ZrCoGa2 (space group Cmcm, #63), neutral point defect Ga(Co), 32-atom simulation cell / DFT (PBEsol) / density of states within about 0.4 eV of the Fermi level: 0.410 states/eV per atom
CoAl3 (space group P42/mnm, #136) / DFT-LDA / density of states within about 0.4 eV of the Fermi level: 0.314 states/eV per atom
Ca2Pt2GaSn3 (space group Cm, #8), neutral point defect Ga(Pt) (next to 3 Ca, 2 Ga and 4 Sn), 32-atom simulation cell / DFT (PBEsol) / density of states within about 0.4 eV of the Fermi level: 0.326 states/eV per atom
1T-PtTe2, point defect Fe(Pt), site fraction 1/9 / r2SCAN+rVV10 / density of states within about 0.4 eV of the Fermi level: 0.333 states/eV per atom
ordered In0.625Al0.375P (space group Cm, #8), point defect N(P) (site 1 of 8), site fraction 1/16 / DD-r2SCANH / calculated widest gap near the Fermi level: 1.285 eV / calculated gap between filled and empty levels: 1.285 eV
MoVS3Te (space group P3m1, #156), point defect I(Te) (next to 3 Mo), doped with 16.7% iodine / HSE06 hybrid DFT / net spin moment of the cell: 7.444 μB / largest spin moment on one atom: 1.520 μB
CaSn2, (10-10) film, thickness ~12 Å, Ga replacing the outermost Sn atoms / DFT-LDA (remark: doubtful) / density of states within about 0.2 eV of the Fermi level: 0.392 states/eV per atom
InAl2P2Sb (space group Imm2) / r2SCAN meta-GGA / lattice constant a: 4.104 Å / lattice constant b: 4.145 Å / lattice constant c: 17.52 Å
Pb4SnSe2Te3 (space group I4mm, #107), (100) facet, thickness t = 8.9 Å / HSE06 hybrid DFT / calculated band gap: 1.05 eV
HgCrF6 (space group R-3), neutral Ar interstitial, 32-atom cell / DFT (PBEsol) / density of states within about 0.4 eV of the Fermi level: 0.476 states/eV per atom / spin polarisation near the Fermi level: 100 % / net spin moment of the cell: 8 μB / largest spin moment on one atom: 1.734 μB
Ag2Zn7 (space group P-31m, #162), point defect Cd(Ag), site fraction 1/6 / r2SCAN meta-GGA / density of states within about 0.4 eV of the Fermi level: 0.300 states/eV per atom
ZnCd5O6 (space group P31m, #157) / HSE06 hybrid DFT / volume: 15.5 Å³ per atom